Calculated properties

bare Pnma-NiSi(010) (shortest cell edge along b), C atom (in C4F6, which has no bond to the surface; bonded to 2 F and 2 C; one of 2 alike) of reacted octafluorocyclobutane (split into C4F6 (with no bond to the surface) and 2 × F (on Si)), θ = 0.89 nm⁻²; r2SCAN+rVV10 (remark: the thin slab distorts; the surface is metastable, as it has a lower form; other products may be lower); C-F bond length (min): 1.34 Å; maximum C–F bond length: 1.36 Å; min. C-C bond distance: 1.50 Å; d_max(C–C): 1.57 Å; height z (z = 0 at the top heavy atom of the adsorbate-free surface): 3.6 Å
amorphous Si3N4 with 4.3 NH2 and 4.3 NH per nm², N atom (bonded to 2 C and Hf; one of 3 alike) of intact adsorbed Hf(NMe2)4, coverage 0.86 per nm²; r2SCAN+rVV10 (remark: one small patch, and a learned potential made the glass; the surface is metastable, as it has a lower form; a bond of the surface opens); length of the N–C bond: 1.45 Å; length of the N–Hf bond: 2.04 Å; height z (z = 0 at the top heavy atom of the adsorbate-free surface): 1.9 Å
amorphous indium gallium zinc oxide with an atomic ratio of In:Ga:Zn = 1:2:1, H atom (neighbours Ga at 1.56 Å (which has 3 O), In at 2.22 Å (4 O); nearest O at 2.48 and 2.73 Å) at an O vacancy holding one H (charge -1; as H on metal; the missing O was bonded to 1 In, 1 Ga and 1 Zn; nearest metals Ga at 1.7 Å, In at 2.1 Å, Zn at 2.5 Å, Ga at 2.9 Å and Ga at 3.1 Å); HSE06 on r2SCAN geometries (remark: such values missed their lab check, which had only other elements; a learned potential made the glass; it may ionize in a larger cell; metals trap two of the electrons, and in HSE06 such forms are almost never as stable as charge +1); ²H quadrupole coupling C_Q (eQV_zz/h): 0.072 MHz; quadrupolar asymmetry parameter ηQ: 0.17
CuI bulk (F-43m), etch reaction CuI(s) + 2 CO(g) → CuI(CO)2(g); rev-vdW-DF2//r2SCAN+rVV10 (remark: only r2SCAN+rVV10 has a lab check's verdict); net reaction energy per atom removed: -0.15 eV
amorphous SiO2 with 2.1 OSiMe3 and 2.1 OH per nm², O atom (in C2H4O2; bonded to H and C; donating an H bond to O) of reacted acetic acid (turned into C3H7O2 (with CH3 from the slab, on Si)), θ = 0.69 nm⁻²; r2SCAN+rVV10 (remark: one small patch, and a learned potential made the glass; the surface is metastable, as it has a lower form; other products may be lower); length of the O–H bond: 0.97 Å; length of the O–C bond: 1.41 Å; H-bond distance between its own H and the accepting O atom: 1.94 Å; height z (z = 0 at the top heavy atom of the adsorbate-free surface): -0.4 Å
niobium, Hᵢ migration, path: the lowest for long-range travel; r²SCAN (remark: an unconfirmed saddle; the same calculation in PBEsol missed its lab check); migration volume ΔVm = ∂Em/∂P: 0.0 Å³; strain derivative of the migration barrier for biaxial strain in the (110) plane (tensile positive), minimum over orientations: -50 meV/%; biaxial strain sensitivity of the activation energy for migration, (110) plane, tension positive, signed maximum over orientations: 19 meV/%; minimum strain derivative of the migration barrier over orientations, uniaxial stress along [100] (tensile strain positive): -40 meV/%; largest (most positive) strain coefficient of the migration energy among orientations, under uniaxial tension along [100]: 20 meV/%
gas-phase elimination of atomic nitrogen from N₂O⁺ yielding NO⁺, parent molecule: nitrous oxide; ωB97M-V//ωB97X-D3(BJ) (remark: not checked against measurements); dissociation energy at 0 K: 1.51 eV
an O vacancy near the interface of amorphous ZrO2 on amorphous Al2O3, 3.1 Å into the amorphous Al2O3 from interface 2, at a site bonded to 3 Al; TASK (remark: one site in one model; a metastable level in HSE06; the defect moves or rebonds away from this site; not converged with the cell's size; a lower structure may be missing; the same calculation in HSE06 missed its lab check); (+2/+1) charge transition level above the VBM of amorphous ZrO₂: 4.41 eV